Calculated properties

WMoSe4 (Pmma, orthorhombic), two-dimensional (2D) nanosheet, 2 layers | r2SCAN+rVV10 | directionally averaged hole effective mass (harmonic mean): 1.190 m₀
TiPt2S2Se4 (Cm, monoclinic) | GLLB-SC | directionally averaged hole effective mass (harmonic mean): 0.813 m₀
Sb3Ga3Se6Te2S, two-dimensional (2D) nanosheet | GGA-PBEsol (remark: doubtful: the gap is so narrow that the bands may be inverted) | directionally averaged hole effective mass (harmonic mean): 0.344 m₀
HfSn2S5Se (Cm) | PBE+D3(BJ) | directionally averaged hole effective mass (harmonic mean): 0.563 m₀
BeZn2S3 (P3m1, trigonal) | GGA-PBEsol | directionally averaged hole effective mass (harmonic mean): 0.432 m₀
Cs2Au2Br3Cl3 (Fmm2, orthorhombic) | vdW-DF2 | directionally averaged hole effective mass (harmonic mean): 0.307 m₀
MgHgZnTe3 (P3m1, trigonal) | GGA-PBEsol | directionally averaged hole effective mass (harmonic mean): 0.115 m₀ | Hill-averaged shear modulus G_H: 14.88 GPa | E_Hill: 39.89 GPa | elastic stiffness constant C11: 64.78 GPa | elastic stiffness constant C12: 30.33 GPa
MgZnSnGeO6 (R3, rhombohedral) | GGA-PBEsol | directionally averaged hole effective mass (harmonic mean): 2.204 m₀ | Hill-averaged shear modulus G_H: 75.69 GPa | E_Hill: 197.1 GPa | elastic stiffness constant C11: 322.0 GPa | elastic stiffness constant C12: 140.2 GPa | elastic stiffness constant C13: 89.08 GPa
KLaTi2O6 (I-42m, tetragonal) | LDA (remark: doubtful) | directionally averaged hole effective mass (harmonic mean): 1.148 m₀
CaFCl (P3m1, trigonal) | rVV10 | directionally averaged hole effective mass (harmonic mean): 2.213 m₀
Hf4S3Se5 (Cm) | PBE+D3(BJ) | directionally averaged hole effective mass (harmonic mean): 0.314 m₀
Ga2Al2Sb3As (Pm, monoclinic) | r²SCAN | directionally averaged hole effective mass (harmonic mean): 0.113 m₀
Mg4Zn2CdO7 (C2/m, monoclinic) | GGA-PBEsol | directionally averaged hole effective mass (harmonic mean): 1.216 m₀
SrZrO2 (R3m, rhombohedral) | LDA (remark: doubtful: the gap is so narrow that the bands may be inverted) | directionally averaged hole effective mass (harmonic mean): 0.687 m₀
Sb2Te3 (Pnma, orthorhombic) | LDA | directionally averaged hole effective mass (harmonic mean): 1.270 m₀; vs expt.: Sb2Te3 (R-3m): hole mass 0.34 m_e (300 K)
Y2Al4InGaN8 (C2/m, monoclinic) | GGA-PBEsol | directionally averaged hole effective mass (harmonic mean): 0.505 m₀ | mixing enthalpy with respect to P2/m YAl2InN4 and P2/m YAl2GaN4: 5.908 meV atom⁻¹
zinc-blende MgSe | mBJ | directionally averaged hole effective mass (harmonic mean): 0.718 m₀
H4MgCdO4 (C2/m, monoclinic) | LDA | directionally averaged hole effective mass (harmonic mean): 1.154 m₀
Sb4Se3Te3 (C2/m, monoclinic), two-dimensional (2D) nanosheet, 2 layers | PBE+D3(BJ) | directionally averaged hole effective mass (harmonic mean): 0.248 m₀
PbSO3, sheet | r²SCAN (remark: doubtful) | directionally averaged hole effective mass (harmonic mean): 5.351 m₀
Li2GeSe3 (Cc, monoclinic) | GGA-PBEsol | directionally averaged hole effective mass (harmonic mean): 0.528 m₀
SrHfNb2O8 (Cm, monoclinic) | GGA-PBE (remark: doubtful) | directionally averaged hole effective mass (harmonic mean): 3.324 m₀
Ga4Al2As3P3 (P1, triclinic) | MS2 | directionally averaged hole effective mass (harmonic mean): 0.290 m₀
Ga8Te4Se3S (P3m1, trigonal) | PBE+D3(BJ) (remark: doubtful: the gap is so narrow that the bands may be inverted) | directionally averaged hole effective mass (harmonic mean): 0.109 m₀
cubic perovskite CsSrCl3 | GGA-PBEsol (remark: doubtful) | directionally averaged hole effective mass (harmonic mean): 2.025 m₀
YNbO4 (P21, monoclinic) | r2SCAN+rVV10 | directionally averaged hole effective mass (harmonic mean): 1.736 m₀
SrPbSi2O6 (P4/mmm, tetragonal) | GGA-PBEsol | directionally averaged hole effective mass (harmonic mean): 0.666 m₀
HfSSe (P2/m, monoclinic), two-dimensional (2D) nanosheet, 1 layer | r2SCAN+D3(BJ) | directionally averaged hole effective mass (harmonic mean): 0.208 m₀
Ga4Al2AsP5 (P1) | PBEsol+D3 | directionally averaged hole effective mass (harmonic mean): 0.294 m₀ | mixing enthalpy with respect to Cc Ga2AlP3 and Cc Ga2AlAs3: 4.297 meV atom⁻¹
CsRbSnCl6 (F-43m, cubic) | GGA-PBE (remark: doubtful) | directionally averaged hole effective mass (harmonic mean): 2.038 m₀
Sn2PbMg3Se6 (C2/m, monoclinic) | GLLB-SC | directionally averaged hole effective mass (harmonic mean): 0.300 m₀
Cd3Mg3S4Se2 (P3m1, trigonal) | GGA-PBE | directionally averaged hole effective mass (harmonic mean): 0.562 m₀